Calculated properties

amorphous indium zinc oxide with an atomic In:Zn ratio of 1:2, O atom (bonded to 4 Zn; 3.52 Å from the defect) at interstitial H (charge +1; as a hydroxyl; nearest metals Zn at 2.4 Å, Zn at 2.5 Å, Zn at 2.6 Å, In at 2.7 Å and Zn at 3.0 Å) | r2SCAN (remark: not checked against measurements; a learned potential made the glass; without the cell's charged background, about 0.2 eV higher per unit of positive charge; with the core hole its sign may differ) | initial-state ΔBE(O 1s) vs. the O mean in the defect-free film 0.17 eV | O 1s binding energy shift without final-state effects, relative to the same atom in the absence of the defect 0.07 eV
organosilicate glass (SiCOH) with one methyl group to three Si (modelled as Si30C10O55H30), reaction Si-CH3 + HBr → Si-Br + CH4 of one molecule with one Si-CH3 bond, at one 1.83 Å bond picked for a low transition state, with the attacked Si bonded to 3 O and 1 C, and the leaving C to 3 H and 1 Si at angles of 110°, 110° and 112° to the bond | PBE0-D3(BJ) on r2SCAN+rVV10 geometries (remark: not checked against measurements; the glass is a bond-switching model) | insertion energy of the intact molecule from the gas phase to a site beside the bond in the empty glass -0.25 eV
H_i near the o-HfO2(100)/a-SiO2 interface, 6.4 Å deep in the amorphous SiO2 measured from interface #1, number of bonds: 1 to O for charge +1 e, 1 to Si for charge -1 e | HSE06 (remark: one site in one model; the H stays a proton, with its electrons on the stack's own atoms; its depth differs with its charge; this method missed its lab check) | effective electron correlation energy, U_eff, of the defect in charge state 0 -0.98 eV
β-Si3N4(0001) with 6.0 NH2 and 6.0 NH per nm², reaction Al-N-H* + SiH2I2 → Al-N-SiH2I* + HI (next cycle's ligand exchange; following N-H* + AlMe3 → N-AlMe2* + CH4 and then N-AlMe2* + NH3 → N-AlMe(NH2)* + CH4 and then N-AlMe(NH2)* + NH3 → N-Al(NH2)2* + CH4; the grafted Al is bonded to one N and two NH2 of the surface), 1.50 nm² cell | r2SCAN+rVV10 (remark: the saddle covers only a later part of the step) | ZPE correction to the activation energy relative to the adsorbed state -0.11 eV | zero-point vibrational energy (ZPVE) correction to the transition state energy with respect to the isolated reactants -0.04 eV
In-Ga-Zn oxide (amorphous, 3:1:1 metal atomic ratio), Zn atom (bonded to 4 O; 2.70 Å from the defect) at interstitial H (charge -1; as H on metal; nearest metals In at 1.9 Å, In at 2.0 Å, Zn at 2.7 Å, Ga at 2.9 Å and In at 3.4 Å) | HSE06 on r2SCAN geometries (remark: such values missed their lab check; a learned potential made the glass; usually not the lowest form at this charge) | QCC C_Q for Zn-67 26.9 MHz
RhSi (Pnma), interstitial Br, Br takes a site of Si and pushes that atom out, under 1 bar of Br2, if no compound forms | RPBE on rescaled r2SCAN geometries (remark: not checked against measurements; the lowest interstitial has a host atom off its site, which may take a high barrier to reach; the small cell strains the interstitial, raising its energy) | log10 of the equilibrium concentration of dissolved Br in atoms per host atom at 100 °C -82.6 | log10 of the equilibrium concentration of dissolved Br in atoms per host atom at 400 °C -47.8 | log10 of the equilibrium concentration of dissolved Br in atoms per host atom at 800 °C -31.6
amorphous indium gallium oxide with an atomic In:Ga ratio of 1:5, O atom (bonded to 3 Ga; to 2 Ga without the defect; 3.86 Å from the defect) at interstitial H (charge -1; as a hydroxyl; nearest metals Ga at 2.3 Å, Ga at 2.7 Å, Ga at 2.7 Å, Ga at 2.7 Å and In at 2.8 Å) | r2SCAN (remark: such values missed their lab check; a learned potential made the glass; metals trap two of the electrons, and in HSE06 such forms are almost never as stable as charge +1; includes a lasting rearrangement of the glass) | ¹⁷O quadrupole coupling C_Q (eQV_zz/h) 4.85 MHz | asymmetry parameter η of the electric field gradient tensor 0.76
In-Ga-Zn oxide (amorphous, 4:2:3 metal atomic ratio), O atom (neighbours Zn at 1.91 Å (which has 4 O), Zn at 1.94 Å (4 O), In at 2.01 Å (5 O); 3.25 Å from the defect) at an O vacancy (charge +2; the missing O was bonded to 1 In, 1 Ga and 1 Zn; nearest metals Zn at 2.2 Å, In at 2.2 Å, Ga at 2.3 Å, Zn at 3.3 Å and In at 3.4 Å) | r2SCAN with a full core hole (remark: such values missed their lab check; a learned potential made the glass) | O K-edge absorption onset shift relative to the same atom without the defect -1.61 eV | O K-edge NEXAFS centroid shift referenced to the same atom without the defect 0.00 eV
β-Ga2O3 (C2/m), S on O's site, charge +3, spin 1/2, on the O site with 3 Ga at a mean 1.91 Å, about C1 symmetry, nucleus: Ga with 3 O at 1.78 to 1.81 Å and 1 S at 2.36 Å, 2.36 Å from the atom with the most spin | HSE06 (remark: this charge is never the stable one; the isotropic part lacks core polarization) | smallest-magnitude principal value of the ⁶⁹Ga hyperfine tensor -25.1 MHz | intermediate-magnitude principal value of the ⁶⁹Ga hyperfine tensor -25.6 MHz | gallium-69 hyperfine parameter along the principal axis of strongest coupling -27.6 MHz
bare amorphous HfO2 plus 0.8 HBr/nm², recoil ejection of Br from the surface, T = 0 K, cell area A = 1.19 nm², E_recoil = 5.534 eV, outward and ⊥ surface, outermost Br bound to 1 surface Hf, single trajectory | r2SCAN molecular dynamics (remark: the fragment may still share charge with the slab where its flight was stopped; a learned potential made the glass) | increase in potential energy at t = 14.8 fs 0.66 eV | increase in potential energy at t = 29.8 fs 1.52 eV | increase in potential energy at t = 47.8 fs 2.31 eV | increase in potential energy at t = 65.8 fs 2.85 eV | increase in potential energy at t = 86.8 fs 3.28 eV | increase in potential energy at t = 110.8 fs 3.61 eV
Zr atom at the [1-100]-axis symmetric tilt grain boundary on the (11-21) plane of hcp Ru, Ru-site substitution at the site of greatest compression, GB area per solute 0.84 nm² | r2SCAN (remark: this method missed its lab check) | ΔE_seg (bulk Ru substitutional reference, negative = exothermic segregation) -0.15 eV
polar orthorhombic (Pca21) Hf0.5Zr0.5O2 with N on 3.12% of the anion sites and compensating vacancies on 1.56% of the O sites, (001) film at 0% biaxial strain, one quasi-random Hf16Zr16O61N2 cell, uniform polarization reversal with oxygen crossing the cation planes, through Pbcm | r2SCAN+rVV10 | volume per cation site (TS) 33.02 Å³ | calculated energy band gap (at the transition state) 3.1 eV
amorphous CaMgSi2O6, reaction Ca-O + NH3 → Ca-NH2 + H-O of one molecule with one Ca-O bond, at one 2.36 Å bond picked as typical, with the attacked Ca bonded to 6 O, and the leaving O to 1 Si, 1 Mg and 1 Ca at angles of 104° and 129° to the bond | r2SCAN+rVV10 (remark: barely checked against measurements; a learned potential made the glass; other bonds change too; probably about 0.2 eV too low, to judge by coupled cluster on molecules; the search is unsure in glasses with a metal; includes the molecule's move from another atom, where it may react more easily; the attacked bond doesn't fully break) | ΔE‡ relative to the molecule's lowest minimum beside the bond 2.42 eV
reaction Co(CO)2(NO)(PH3)(g) → Co(CO)2(NO)(g) + PH3(g) | CCSD(T)//ωB97X-D3(BJ) (remark: not checked against measurements; some of this molecule's thresholds have a large triples correction) | bond dissociation energy at 0 K 1.55 eV
NbI5 adsorbed on Si-terminated NbSi2(10-12) precovered with 13.7 Si per nm², 1.53 nm² cell | r2SCAN+rVV10//rev-vdW-DF2 (remark: the same calculation in rev-vdW-DF2 missed its lab check on clean surfaces; the surface itself rearranges; an adsorbed state may be short-lived; it may split as it lands; the layer has a lower arrangement that the search missed) | change in adsorption energy relative to the clean surface (positive = weaker binding) 0.59 eV
short-circuited NbN(111)/HfO2(001)/NbN(111) capacitor with a polar Pca2_1 film and N-terminated electrodes, thickness: 8 cation planes, electrodes: NbN (B1) strained to the film, model: abrupt single-domain, P reference: cubic fluorite | TASK on r2SCAN+rVV10 geometries (remark: not checked against measurements; an electrode reconstructed) | normal component of the electric field within the film (negative if directed against the polarisation) 9.2 MV/cm
perovskite BaTiO3 with 1 Mg substituting for Ti and 1 O vacancy per 8 formula units, Cm symmetry, lowest in energy of the configurations tested, zero-stress cell, axes a_pc ≤ b_pc ≤ c_pc, single domain at constant strain and 0 K | PBEsol (remark: the same calculation in r2SCAN+rVV10 missed its lab check; seems to include a switch that may be irreversible; the cell is polar, so this may be a frozen ferroelectric's response) | b-axis large-signal dielectric constant κ for a ±1 MV/cm field swing 182 | electric-field-induced polarisation at 1 MV/cm along the stiffer of +b and −b 5.52 μC/cm2 | ESD at 1 MV/cm along b (stiffer bias polarity) 2.43 J/cm³ | ΔP_b from 0 to 1 MV/cm (E ∥ b, softer sense) 26.60 μC/cm2 | stored energy density U under an electric field of 1 MV/cm in the more polarizable sense along b 2.47 J/cm³
the fourth intermediate in the aqueous cleavage of the Si-Si bond of SiHF2-SiH3 (a cluster model of silicon) by NH2O⁻, 3 further explicit waters, etchant at 1 mol/L, associative path; at this point: with the bond broken and a new group on the center | B3LYP-D4/C-PCM | interatomic distance r(Si-Si) for the bond to the departing group 5.573 Å
amorphous In-Ga-Zn oxide (In:Ga:Zn = 2:3:1), In atom (neighbours O at 2.05, 2.09, 2.11, 2.15 and 2.24 Å; nearest metal Ga at 2.95 Å; 2.57 Å from the defect) at an O vacancy with one H 3.0 Å away (charge 0; as H on metal; the missing O was bonded to 2 In, 1 Ga and 1 Zn; the metals nearest to the vacant site are In at 1.9 Å, In at 2.0 Å, In at 2.6 Å, In at 2.9 Å and In at 3.4 Å) | LAK on r2SCAN geometries (remark: a learned potential made the glass; the structure isn't a minimum in HSE06; this form is never the stable one in HSE06) | atomic s spin population ρ_s in the PAW sphere 0.000 electrons | spin-up minus spin-down p occupancy of the atom's PAW sphere -0.002 electrons | d contribution to the atomic spin moment inside the PAW sphere 0.001 electrons
Ni on Si's site near the interface of pseudomorphic Si0.75Ge0.25 on Si(001), 2.1 Å from the interface 1 plane, in Si0.75Ge0.25, coordinated to 4 Si | TASK (remark: one site in one model) | E_t − E_v (0/-1), Si0.75Ge0.25 0.30 eV | E_t − E_v (-1/-2), Si0.75Ge0.25 0.73 eV
ZrI4/Al(CH3)2Cl/H2 thermal ALD of ZrAl3 on Al-terminated D0₂₃ ZrAl3(110), doses: 10 Pa for 2 s then 100 Pa for 10 s then 100 Pa for 10 s, with 5 s purges | a mean-field microkinetic model on RPBE//rev-vdW-DF2 (worse than guessing on published processes) (remark: this model missed its lab check; saturation is unsure, as dense layers rebuild the surface; the cycles deposit an excess of the co-reactant's metal, with solid C favoured; the co-reactant alone keeps depositing its own metal; not yet steady) | net GPC (Al, 300 °C) 2.7 atoms/nm² | net GPC (Zr, 300 °C) 0.00 atoms/nm²
bare TiN(100), Sn atom (bonded to 4 N) of intact adsorbed Sn(NMe2)4, coverage 0.86 per nm² | r2SCAN+rVV10 (remark: at best metastable, as a reacted form is lower) | shortest Sn–N bond 2.02 Å | largest bond length d(Sn–N) 2.12 Å | height above the topmost non-hydrogen atom of the adsorbate-free surface 3.9 Å
EtOH adsorbed on bare Ni(100), coverage 1.04 per nm², intact | vdW-DF2 (remark: the same calculation in r2SCAN+rVV10 missed its lab check) | binding energy to the surface (negative if bound) -0.55 eV
amorphous In-Zn oxide (In:Zn = 2:1), In atom (bonded to 6 O and 1 H; to 6 O without the defect; 2.06 Å from the defect) at an O vacancy with one H 2.7 Å away (charge -1; as H on metal; the missing O was bonded to 3 In and 1 Zn; the metals nearest to the vacant site are In at 1.5 Å, In at 2.1 Å, Zn at 2.2 Å, In at 2.4 Å and In at 3.7 Å) | LAK on r2SCAN geometries (remark: such values missed their lab check, which had only other elements; a learned potential made the glass; it may ionize in a larger cell; metals trap two of the electrons, and in HSE06 such forms are almost never as stable as charge +1) | C_Q(¹¹⁵In) -166 MHz
reaction of 5 TiF4(g) with 32 SiHCl3(g) to give Ti5Si3(s), 9 SiCl4(g), 20 SiCl3F(g) and 16 H2(g) | optB88-vdW//rev-vdW-DF2 (remark: this method missed its lab check, putting depositions too far uphill) | ZPE-uncorrected reaction energy (electronic energies only) -1.10 eV | reaction Gibbs energy at 200 °C with all gaseous species at partial pressures of 1 bar -3.80 eV | reaction Gibbs energy at 300 °C with all gaseous species at partial pressures of 1 bar -4.25 eV | reaction Gibbs energy at 400 °C with all gaseous species at partial pressures of 1 bar -4.73 eV
sapphire (Al2O3), tellurium substitutional on oxygen, M_tot = 1 μ_B at q = -1, M_tot = 0 μ_B at q = -2 | r2SCAN (remark: one charge is never the lowest (negative U); such barriers missed their lab check, and real ones can be far lower) | classical barrier to electron trapping by the defect in charge state -1, from configuration-coordinate curves 0.35 eV
one S atom on free-standing monolayer h-BN with a Stone–Wales defect, the relaxed defect's faces differ, one named the top side | rev-vdW-DF2 on r2SCAN+rVV10 geometries (remark: r2SCAN+rVV10 missed the one such barrier measured; bonds of the sheet break open; new bonds form within the sheet; leaves out a step that changes one of the sheet's bonds; the atom heals the defect; only between two bound sites, not for getting free; partly strain, at r2SCAN+rVV10's lattice constant) | E_b (from above, from the landing site) 2.03 eV | E_b (from below, from the landing site) 2.03 eV
Cu2Al3 (P-3m1), free-standing 1.22 nm diameter [0001] nanowire, 40 atoms per repeat, as Al24Cu16 | PBEsol on rescaled r2SCAN geometries (remark: this method missed its lab check on elements' work functions) | Φ 4.46 eV
MgZn3Se4 (P-43m), Zr on Zn's site, an ordered alloy | HSE06 | shortest Zr–Se bond length, q = +2 2.54 Å | displacement of Zr from the lattice site in charge state +2 0.01 Å | shortest Zr–Se bond length, q = +1 2.60 Å | displacement of Zr from the lattice site in charge state +1 0.01 Å | shortest Zr–Se bond length, q = 0 2.66 Å | displacement of Zr from the lattice site in charge state 0 0.02 Å
alpha-quartz SiO2 (P3221), Hf on Si's site next to N on O's site, charge +1, spin 1, about C1 symmetry, nucleus: O with 1 Si at 1.61 Å and 1 Hf at 1.88 Å, 2.86 Å from the atom with the most spin | PBEsol on HSE06 geometries | ¹⁷O hyperfine coupling (A_xx + A_yy + A_zz)/3 -1.49 MHz | ¹⁷O anisotropic hfi parameter (A∥ − a)/2 -2.06 MHz | ¹⁷O C_Q -2.37 MHz | Voronoi spin population of the atom 0.025 electrons
W interstitial in hydrogenated amorphous silicon carbonitride (a-SiCN:H, 21 at.% H), ensemble mean over amorphous models, lowest-energy site in each | PBEsol on r2SCAN geometries (remark: not checked against measurements; the glass is a bond-switching model; the guest binds to a flaw of the glass in some cells; inside a band) | transition level (+4/+3) above E_v -0.76 eV | triple donor level (+3/+2) above E_v -0.33 eV
amorphous In-Ga-Zn oxide (In:Ga:Zn = 5:1:6), Zn atom (bonded to 4 O; to 3 O without the defect; 2.46 Å from the defect) at interstitial H (charge -1; as a hydroxyl; nearest metals Zn at 2.3 Å, Zn at 2.4 Å, Zn at 2.5 Å, In at 2.9 Å and Zn at 2.9 Å) | LAK on r2SCAN geometries (remark: such values missed their lab check; a learned potential made the glass; it may ionize in a larger cell; metals trap two of the electrons, and in HSE06 such forms are almost never as stable as charge +1; includes a lasting rearrangement of the glass) | QCC C_Q for Zn-67 33.1 MHz